{"formula": "Li2InGaTe4", "sg": "I-4, tetragonal", "xc": "PET-OMat-S (machine-learned potential)", "shear modulus (Hill average) [GPa]": 12.11, "Young's modulus (Hill average) [GPa]": 31.23, "elastic constant C11 [GPa]": 34.65, "elastic constant C12 [GPa]": 18.19, "elastic constant C13 [GPa]": 20.00, "elastic constant C33 [GPa]": 37.08}
{"formula": "CaLaPrZn", "sg": "I4/mmm", "xc": "MACE-MPA-0 (machine-learned potential)", "shear modulus (Hill average) [GPa]": 14.66, "Young's modulus (Hill average) [GPa]": 37.54, "highest zone-centre vibration of the computed cell [cm⁻¹]": 158.3, "Poisson's ratio (Hill average)": 0.280, "longitudinal speed of sound in a polycrystal [km/s]": 3.152, "transverse speed of sound in a polycrystal [km/s]": 1.741}
{"formula": "Cu2InGaTe4", "sg": "I-42m, tetragonal", "xc": "PET-MAD-S 1.6 (machine-learned potential)", "shear modulus (Hill average) [GPa]": 21.26, "Young's modulus (Hill average) [GPa]": 55.80, "elastic constant C11 [GPa]": 66.12, "elastic constant C12 [GPa]": 42.16, "elastic constant C13 [GPa]": 40.82, "elastic constant C33 [GPa]": 66.23}
{"formula": "Sc2InGa2N5", "sg": "C2/m", "xc": "GGA-PBEsol", "shear modulus (Hill average) [GPa]": 114.6, "Young's modulus (Hill average) [GPa]": 288.8, "highest zone-centre vibration of the computed cell [cm⁻¹]": 644.6, "Poisson's ratio (Hill average)": 0.260, "longitudinal speed of sound in a polycrystal [km/s]": 7.444, "transverse speed of sound in a polycrystal [km/s]": 4.239}
{"formula": "ScTeH", "sg": "P-6m2, hexagonal", "xc": "PET-OMat-S (machine-learned potential)", "shear modulus (Hill average) [GPa]": 56.29, "Young's modulus (Hill average) [GPa]": 134.5, "elastic constant C11 [GPa]": 133.2, "elastic constant C12 [GPa]": 34.09, "elastic constant C13 [GPa]": 41.72, "elastic constant C33 [GPa]": 163.4}
{"formula": "antiperovskite Co3CuN", "xc": "PET-OMat-S (machine-learned potential)", "shear modulus (Hill average) [GPa]": 85.38, "Young's modulus (Hill average) [GPa]": 221.6, "elastic constant C11 [GPa]": 334.2, "elastic constant C12 [GPa]": 107.0, "elastic constant C44 [GPa]": 70.42, "Poisson's ratio (Hill average)": 0.298}
{"formula": "Sc2Se3", "sg": "Pnma", "xc": "SevenNet-l3i5 (machine-learned potential)", "shear modulus (Hill average) [GPa]": 26.62, "Young's modulus (Hill average) [GPa]": 70.84, "Poisson's ratio (Hill average)": 0.330, "longitudinal speed of sound in a polycrystal [km/s]": 4.588, "transverse speed of sound in a polycrystal [km/s]": 2.309, "elastic Debye temperature [K]": 276.2}
{"formula": "β-PtO2", "xc": "PET-OMAD-S (machine-learned potential)", "shear modulus (Hill average) [GPa]": 98.70, "Young's modulus (Hill average) [GPa]": 257.5, "Poisson's ratio (Hill average)": 0.304, "longitudinal speed of sound in a polycrystal [km/s]": 5.443, "transverse speed of sound in a polycrystal [km/s]": 2.887, "elastic Debye temperature [K]": 437.1}